When GaN:Y (16.7 cat%), layered hexagonal structure with the layers fixed flat (clamped to the wurtzite phase's (0001) plane at -2% biaxial strain, one quasi-random Ga40Y8N48 cell) is calculated with HSE06 on r2SCAN+rVV10 geometries (remark: not checked against measurements), the energy relative to the wurtzite film is 511.8 meV per formula unit. When gaseous MoO2Cl(OH) (name: chloro(hydroxo)dioxomolybdenum) is calculated with ωB97M-V//ωB97X-D3(BJ), the O 2p share of the orbital emptied by vertical ionization is 96 % and the root-mean-square radius of the orbital emptied by vertical ionization is 1.6 Å. We ran harmonic transition-state theory on r2SCAN+rVV10//rev-vdW-DF2 on the reaction cyclo[C(CC)CHCHC(CH2)CHCH]* → cyclo[C(CC)CHCHC(CH)CHCH]* + H* on Ru(0001) (remark: the same calculation in rev-vdW-DF2 missed its lab check on barriers) and found that its log10 of the forward rate constant in s⁻¹ (200 °C) is 7.6, its log10 of the forward rate constant in s⁻¹ (300 °C) is 8.5, its log10 of the forward rate constant in s⁻¹ (400 °C) is 9.2 and its log10 of the backward rate constant in s⁻¹ (300 °C, per site at unit coverages) is 7.4. We ran r2SCAN+rVV10//rev-vdW-DF2 on SiH₄(a) → SiH₃(a) + H(a) on the Mo(111) facet (remark: not checked against measurements) and found that its reaction energy (each species adsorbed separately) is -2.08 eV. We ran PBEsol + a wind-force scattering model on the jump of one matrix silicon atom into an adjacent vacant silicon site in TiSi₂ (titanium disilicide) (Cmcm, no. 63) (3.13 Å jump with fractional vector 0.5, -0.19, 0, from the 4c Si site whose nearest neighbor is Si at 2.38 Å to the 4c Si site whose nearest neighbor is Si at 2.51 Å) (remark: the same calculation in r2SCAN missed its lab check; the scattering model may not suit this case; its sign is often wrong in transition metals) and found that its electron-wind coefficient K, the wind's effective charge times the resistivity (negative if pushed along the electron flow) (current along the jump) is -102 μΩ cm. We ran transition-state theory on ωB97M(2)//PBE0-D3(BJ) on the gas-phase reaction AsH2(NHtBu) → AsH2(NH2) + Me2C=CH2 (remark: not checked against measurements) and found that its log10 of the high-pressure rate constant in s⁻¹ (200 °C) is -18.3, its log10 of the high-pressure rate constant in s⁻¹ (300 °C) is -12.7 and its log10 of the high-pressure rate constant in s⁻¹ (400 °C) is -8.8. When a surface O atom (bonded to Si, and to S of the adsorbate; accepting an H bond from O; 0.9 Å below the adsorbate-free surface's top heavy atom) beside reacted SO2 (inserted into a surface Si-O bond) on SiO₂ (amorphous, 4.1 surface OH per nm²) (coverage 0.69 per nm²) is calculated with HSE06 ΔSCF on r2SCAN+rVV10 geometries (remark: its lab check passed, but had no case like this; one small patch, and a learned potential made the glass; the surface is metastable, as it has a lower form; other products may be lower), the core-level O 1s binding energy (from the vacuum level of the adsorbate-free surface, calibrated to one measured line) is 538.83 eV and the core-level O 1s binding-energy shift (relative to the substrate's own line) is 0.66 eV. When the Fᵢ–As_Si complex in Si (elemental silicon) (charge +1, spin 1/2, about Cs symmetry, nucleus: Si with 4 Si at 2.34 to 2.36 Å, 5.51 Å from the atom with the most spin, mean of 2 alike) is calculated with PBEsol on HSE06 geometries (remark: this charge is never the stable one; probably depends on the cell's size; the isotropic part lacks core polarization), the isotropic ²⁹Si hyperfine coupling a is -24.2 MHz and the axial ²⁹Si hyperfine coupling b (A∥ = a + 2b) is -0.89 MHz. We ran HSE06 on the point defect Ti_Si in 4H-carborundum (4H polytype, charge -1, spin 1/2, on the quasi-cubic site of Si, about C1 symmetry, nucleus: C with 3 Si at 1.84 to 1.85 Å and 1 Ti at 2.12 Å, 2.12 Å from the atom with the most spin) (remark: not fully relaxed; sensitive to the k-mesh) and found that its isotropic ¹³C hyperfine coupling a is -14.0 MHz, its axial ¹³C hyperfine coupling b (A∥ = a + 2b) is -0.84 MHz, its net spin on the atom (in its Voronoi cell) is 0.016 electrons, its net s spin on the atom (in its PAW sphere) is -0.002 electrons and its net p spin on the atom (in its PAW sphere) is -0.008 electrons. We ran LAK on r2SCAN geometries on an In atom (neighbours O at 2.04, 2.11, 2.16 and 2.29 Å; nearest metal Zn at 2.83 Å; 2.13 Å from the defect) with the most spin in its sphere at an O vacancy (charge +1; the missing O was bonded to 4 In; nearest metals In at 1.9 Å, In at 2.1 Å, In at 2.5 Å, Zn at 2.9 Å and In at 2.9 Å) in amorphous indium zinc oxide with an atomic In:Zn ratio of 1:2 (remark: not checked against measurements; a learned potential made the glass; it may ionize in a larger cell; the isotropic part lacks core polarization; this form is never the stable one in HSE06) and found that its isotropic ¹¹⁵In hyperfine coupling is 1900 MHz, its principal ¹¹⁵In hyperfine value (smallest in size) is 1834 MHz, its principal ¹¹⁵In hyperfine value (middle in size) is 1840 MHz and its principal ¹¹⁵In hyperfine value (largest in size) is 2026 MHz. When O vacancy with 2 added F atoms near the amorphous HfO₂/amorphous InGaZn₄O₇ interface (2.7 Å into the amorphous InGaZn4O7 from interface 1) is calculated with HSE06 (remark: one site in one model), the net spin moment (charge state 0) is 0.00 μB. We ran rev-vdW-DF2 on the reaction SiCl3OC(CH3)(CHC(CH3)(O))* → acac* + SiCl3* on Si-terminated IrSi(011) (axes b < a < c) (acac: acetylacetonate) (remark: not checked against measurements; a lower, chelated state may have been missed) and found that its reaction energy (each species adsorbed separately) is -0.81 eV. When wurtzite-type AlN with magnesium substituted on 8.33% and titanium on 8.33% of the cation sites ((0001) film at 0% biaxial strain, one quasi-random Al40Mg4Ti4N48 cell, uniform polarization reversal through the layered hexagonal structure) is calculated with LDA (remark: the same calculation in r2SCAN+rVV10 missed its lab check; real films switch at far lower fields), the intrinsic coercive field from the path's steepest slope (forward) is 27.9 MV/cm and the intrinsic coercive field from the path's steepest slope (backward) is 26.9 MV/cm. We ran r2SCAN+rVV10 on diethyl disulfide adsorbed on TiN (100), bare (1.16 nm² cell) (remark: not checked against measurements) and found that its molecular adsorption energy (negative if bound) is -1.08 eV. When the Langmuir–Hinshelwood reaction between Al(CH₃CH(CH₂)CH₃)2* and TiCl₄* giving Al(CH₃CH(CH₂)CH₃)2Cl* and TiCl₃* on an Al-terminated γ-TiAl(110) slab is calculated with harmonic transition-state theory on r2SCAN+rVV10//rev-vdW-DF2 (remark: the same calculation in rev-vdW-DF2 missed its lab check on barriers; the energy of spin polarization is rev-vdW-DF2's; the program warned about an electronic state; the slab's lower magnetic state isn't used), the log10 of the backward rate constant in s⁻¹ (300 °C, per site at unit coverages) is 11.0. When Sc-doped rutile TiO₂ with 2 Sc replacing Ti and 2 interstitial H per 8 formula units (lowest arrangement found, stress-free, space group P1, the ideal rutile cell's axes a ≤ b) is calculated with PBEsol on r2SCAN+rVV10 geometries (remark: not checked against measurements), the mean Born effective charge of O along a is -2.64 e, the mean Born effective charge of O along b is -2.65 e, the mean Born effective charge of O along c is -3.06 e, the mean Born effective charge of H along a is 0.92 e, the mean Born effective charge of H along b is 0.55 e and the mean Born effective charge of H along c is 0.36 e.